Simulation summary

1. H-passivated Si(111) (initially one H per top-layer Si) with HF added at a coverage of 5.2 nm⁻², recoil ejection of SiF3 from the surface, single trajectory, recoil energy 6.271 eV, whole SiF3 group kicked along the outward surface normal, 1 Si–Si bond to the surface, group's Si atom 1.13 Å below the topmost atom, 1.15 nm² cell, 0 K: r²SCAN molecular dynamics SiF3 displacement along the outward normal at t = 146.8 fs 3.50 Å, SiF3 displacement along the outward normal at t = 191.8 fs 4.00 Å